Calculated properties

| Crystal | Space group | Functional | Result |
|---|---|---|---|
| BaCa2Pt9 intermetallic | R-3m | DFT (r2SCAN) | Ba 5p orbital occupancy per atom 6.0; normalized first moment of the occupied Ba 5p projected density of states about E_F -12.75 eV; Pt 5d orbital occupancy per atom 9.1; normalized first moment of the occupied Pt 5d projected density of states about E_F -3.14 eV |
| rubidium scandium sulfide RbScS2 | R-3m | r2SCAN+SOC | spin-splitting energy ΔE (VB) 0.00 meV; linear spin-splitting coefficient for holes 0.00 eV Å; spin-splitting energy ΔE (CB) 0.00 meV; linear spin-splitting coefficient of the conduction band 0.00 eV Å |
| Na2CeI6 | R-3 | r2SCAN+rVV10 | calculated smallest direct gap 1.03 eV; calculated SOC-corrected band gap 0.84 eV |
| Zr6Ru5Ir intermetallic | Immm | DFT (r2SCAN) | Zr 4d orbital occupancy per atom 2.9; normalized first moment of the occupied Zr 4d projected density of states about E_F -3.21 eV; Ru 4d orbital occupancy per atom 7.4; normalized first moment of the occupied Ru 4d projected density of states about E_F -2.97 eV; Ir 5d orbital occupancy per atom 7.9; normalized first moment of the occupied Ir 5d projected density of states about E_F -3.79 eV |